Computed values

Task: estimate the r²SCAN result for Ti2Ta2C3 (titanium tantalum carbide) in R-3m (face: (0 1 2)).
Answer: A({012})/A_total from the Wulff construction 0.0 %

Task: estimate the HSE06 result for LuAg2GaAl8S16 in I-4m2.
Answer: magnetic moment per atom 0.0 μB per atom

Q: What does r2SCAN+rVV10 give for Cu3Au-type Ag3Au?
A: The mass per unit volume is 12.73 g/cm^3, the energy relative to competing phases is -5 meV atom⁻¹, the E_coh is 3.39 eV per atom and the DOS(EF) is 0.24 per eV per atom.

Task: estimate the r2SCAN+rVV10 result for Sr2MgTeO6 in C2/m.
Answer: mass per unit volume 5.72 g/cm^3, energy relative to competing phases -73 meV atom⁻¹ and E_coh 5.15 eV per atom

Task: estimate the the study of adsorption in HSE06 (starting from r2SCAN's structures) result for the (116) surface of Zr4AlGe7 in I-4m2.
Answer: HSE06 adsorption energy of H -0.45 eV, HSE06 adsorption energy of OH -1.509 eV and difference in adsorption energy (H minus OH) at the HSE06 level 1.06 eV

Q: What does r²SCAN give for Ba2CuS3 (barium copper sulfide) in Pnma?
A: The volume is 26 Å³/atom.

Q: What does r2SCAN, against HSE06's band edges give for interstitial Zn in FeGeSi30 in P1?
A: The defect donor level below the conduction band edge is 0.68 eV and the depth of the deepest CTL from the closest band edge is 0.54 eV.

Q: What does r²SCAN give for Sn4P3 (tin phosphide) in R-3m?
A: The modulus of elasticity in shear is 41 GPa and the E-modulus is 98 GPa.

Q: What does r²SCAN give for KRu2P2 (potassium ruthenium phosphide) in I4/mmm?
A: The ΔEf is -0.7 eV per atom.

Q: What does r²SCAN give for KCu3Sb2 (potassium copper antimonide) in C2/m?
A: The volume is 22 Å³/atom.

Task: estimate the r2SCAN+rVV10 result for beta-N2SZr2.
Answer: magnetic moment per atom 0.0 μB per atom

Q: What does PBEsol give for the (131) face of Ba5SrO6 (barium strontium oxide) in C2/m?
A: The surface energy σ is 0.4 J/m2.

Task: estimate the a hydrogen-like model (on r2SCAN's band mass) result for As replacing Sn in rutile O2Sn (remark: a hydrogen-like estimate).
Answer: EC − ED (HSE06) 0.03 eV and deepest defect transition level measured from the nearer of the VBM and CBM (HSE06) 0.03 eV

Task: estimate the r2SCANh result for InGa24Al7N32 (indium gallium aluminum nitride) in P1.
Answer: ΔEf -0.9 eV per atom

Q: What does r2SCAN+rVV10 give for CaY2Te4 in C2/m?
A: The modulus of elasticity in shear is 22 GPa and the E-modulus is 54 GPa.

Q: What does r²SCAN give for FeSc8V7O32 in P1 (remark: the magnetic order is undecided)?
A: The magnetic moment per atom is 0.1 μB per atom.